First-principles data

According to PBEsol on HSE06 geometries, Mn on Ga's site next to Sn on Ga's site in wurtzite GaN (P63mc) (charge +1, spin 2, about C1 symmetry, nucleus: Ga with 4 N at 1.92 to 1.96 Å, 3.26 Å from the atom with the most spin) has a CQ(⁶⁹Ga) of 10.0 MHz and a spin density integrated over the atom's Voronoi cell of 0.017 electrons.

At the r²SCAN on HSE06 geometries level, the (Zn_Ga + Al_Ga) complex in beta-gallium(III) oxide (charge +1, spin 1, on the Ga site with 4 O at a mean 1.84 Å and the Ga site with 6 O at a mean 2.00 Å, about C1 symmetry, nucleus: Ga with 4 O at 1.82 to 1.92 Å, 1.92 Å from the atom with the most spin) shows a CQ(⁶⁹Ga) of 27.6 MHz and a spin density integrated over the atom's Voronoi cell of -0.006 electrons.

At the HSE06 level, the (V_O + Ga_Zr) complex in monoclinic zirconium dioxide (No. 14) (charge +2, spin 1/2, on the O site with 3 Zr at a mean 2.09 Å, about C1 symmetry, nucleus: Ga with 5 O at 1.92 to 2.03 Å, part of the defect, 1.97 Å from the atom with the most spin) (remark: the sign means little, as η is near 1) shows a CQ(⁶⁹Ga) of -16.4 MHz and an EFG asymmetry parameter η of 0.97.

At the r²SCAN on HSE06 geometries level, Ga on Si's site next to Zr on Si's site in α-quartz SiO2 (P3221) (charge 0, spin 1/2, about C1 symmetry, nucleus: Ga with 4 O at 1.75 to 1.93 Å, part of the defect, 1.93 Å from the atom with the most spin) (remark: HSE06, which gave the structure, may spread the hole too far) shows a CQ(⁶⁹Ga) of 54.3 MHz and a spin density integrated over the atom's Voronoi cell of -0.010 electrons.